With PBEsol on rescaled r2SCAN geometries, we obtain for a free-standing (101) nanofilm (thickness 0.59 nm) of MoSi2 (space group I4/mmm, #139) (6-atomic-layer slab, Si-terminated on both sides, unrelaxed spacing of 0.99 Å to the subsurface Mo layer, ordered F adlayer of 7.4 atoms/nm² on the top surface) a density of states at the Fermi level (per atom of the conductor) of 0.337 states/(eV atom).

With RPBE on r2SCAN+rVV10 geometries, we obtain for one Pb atom on free-standing graphene with a 555-777 divacancy (remark: not checked against measurements) a barrier to pass through the sheet from where it lands of 8.74 eV.

Calculations on the first intermediate in the aqueous cleavage of the Si-N bond of Si(NH2)2F-NHSiH3 (a cluster model of silicon nitride) by water (4 further explicit waters, in pure water, associative path; at this point: adduct) with ωB97M-V/SMD//B3LYP-D4 yield a Si-N Wiberg bond order (bond to the leaving group) of 0.75, an intrinsic atomic orbital charge on the central Si of 1.79 e, an intrinsic atomic orbital charge on the leaving N of -1.18 e and a Si-O Wiberg bond order (new bond) of 0.37.

Calculations on the conversion of singlet distorted octahedral [Ce(OH)4(H2O)2] to singlet trigonal bipyramidal [Ce(OH)4(H2O)] in aqueous solution (equation balanced using liquid H2O) with r2SCAN-D4/SMD//B3LYP-D4 with no outer waters (remark: not checked against measurements) yield a standard Gibbs energy change at 25 °C of 10.3 kJ/mol.